| compound | symmetry | system | theory | remark | result |
|---|---|---|---|---|---|
| rhombohedral Cr3Mo3Si2 | R-3, no. 148 | [1-100] axis strained uniaxially by +2% | r2SCAN | - | density of states within about 0.4 eV of the Fermi level 0.602 states/eV per atom; energy relative to the unstrained cell 5.348 meV/atom; uniaxial stress, positive in tension 6.598 GPa |
| triclinic Hf4Pt4Zn3Cd | P-1, no. 2 | biaxially strained by -1.2% in the (010) plane | AM05 | - | density of states within about 0.4 eV of the Fermi level 0.403 states/eV per atom |
| trigonal MoSi7C8 | P3m1, no. 156 | - | LDA | - | density of states within about 0.4 eV of the Fermi level 0.122 states/eV per atom |
| monoclinic Nb2SeS | Cm, no. 8 | - | MS-B86bl | - | density of states within about 0.4 eV of the Fermi level 0.633 states/eV per atom |
| orthorhombic VNiSi | Pnma, no. 62 | [001], [100] shear strain component = +2.25% | r2SCAN | - | density of states within about 0.4 eV of the Fermi level 0.722 states/eV per atom; energy relative to the unstrained cell 1.961 meV/atom; shear stress 2.351 GPa |
| orthorhombic V11Co | Immm, no. 71 | [001] axis strained uniaxially by +2.4% | TM | - | density of states within about 0.4 eV of the Fermi level 1.307 states/eV per atom |
| tetragonal UGeO4 | I4_1/amd, no. 141 | - | PBEsol | doubtful | density of states within about 0.4 eV of the Fermi level 0.932 states/eV per atom; spin polarisation near the Fermi level 97.46 % |
| trigonal Ca3MnBi2O9 | P-3m1, no. 164 | - | HSE06 | - | density of states within about 0.4 eV of the Fermi level 0.070 states/eV per atom; spin polarisation near the Fermi level 9.50 %; largest spin moment on one atom 3.076 μB |
| monoclinic NiPtTe10 | C2/m, no. 12 | +2% equibiaxial strain in (001), other strain components zero | r2SCAN | - | density of states within about 0.4 eV of the Fermi level 0.401 states/eV per atom; energy relative to the unstrained cell 7.461 meV/atom; mean in-plane stress, positive in tension 1.891 GPa |
| rhombohedral Sc3Ti5N8 | R-3m, no. 166 | - | PBEsol | - | density of states within about 0.4 eV of the Fermi level 0.346 states/eV per atom |
| orthorhombic Ni2MnFe | Pmmm, no. 47 | - | r2SCAN | - | density of states within about 0.4 eV of the Fermi level 0.652 states/eV per atom; spin polarisation near the Fermi level -27.55 %; largest spin moment on one atom 3.383 μB |
| V9O17 | P-1 | +1.5% biaxial strain in the (001) plane, other dimensions held | LDA | doubtful: the cells may differ in a second way, such as a distortion that only some of them made, so their differences needn't come from the stated change | density of states within about 0.4 eV of the Fermi level 0.591 states/eV per atom; largest spin moment on one atom 1.364 μB |
| rhombohedral LaCuN3 | R-3m, no. 166 | in the LaCuO3 lattice | r2SCAN | - | density of states within about 0.4 eV of the Fermi level 0.673 states/eV per atom |
| orthorhombic InYS2 | Cmme, no. 67 | - | HSE06 | - | density of states within about 0.4 eV of the Fermi level 0.098 states/eV per atom |
| tetragonal NbRu5CoAl5 | I-4m2, no. 119 | - | HSE06 | - | density of states within about 0.4 eV of the Fermi level 0.326 states/eV per atom |
| VSiC2 | P3m1 | - | HSE06 | - | density of states within about 0.4 eV of the Fermi level 0.215 states/eV per atom |